Simulation summary

crystal  space group  functional  calculated band gap [eV]  observed
rutile tin(IV) oxide  P4_2/mnm  HSE06@PBE  2.3  band gap = 3.7 eV (rutile)